First-principles data

When bond scission in Al(CH3)3* to give Al(CH3)2* and CH3* on Mo(110) with a pre-existing (CH3)3CN adlayer of density 2.9 nm⁻² (periodic surface cell of 1.75 square nanometres) is calculated with RPBE//rev-vdW-DF2 (remark: any barrier to entering the layer is left out), the ETS − E(gas-phase reactant) is 1.77 eV. We ran RPBE//rev-vdW-DF2 on HCOOH(ad) → CHOH(ad) + O(ad) on EtCp/Rh(211) (EtCp precoverage 1.7 × 10¹⁴ cm⁻²) (periodic surface cell of 1.78 square nanometres) (remark: any barrier to entering the layer is left out) and found that its ETS − E(gas-phase reactant) is 0.86 eV. We ran r2SCAN+rVV10//rev-vdW-DF2 on the reaction Ir(CH2CHCHCH2)(Cp)* → Ir(CH2CHCCH2)(Cp)* + H* on Ir(211) precovered with 7.7 NH per nm² (periodic surface cell of 1.82 square nanometres) (remark: the same calculation in rev-vdW-DF2 missed its lab check on clean surfaces' barriers; the barrier may be too high, as the path starts above the reactants' lowest state; any barrier to entering the layer is left out) and found that its ETS − E(gas-phase reactant) is -1.45 eV. When the HCOOH* → CHOH* + O* step on ruthenium(10-15) carrying 1.2 preadsorbed 1,3-cyclohexadiene (chd) molecules per nm² (1.69 nm² cell, chd: 1,3-cyclohexadiene) is calculated with rev-vdW-DF2 (remark: this method missed its lab check on clean surfaces' barriers; any barrier to entering the layer is left out), the ETS − E(gas-phase reactant) is -0.47 eV.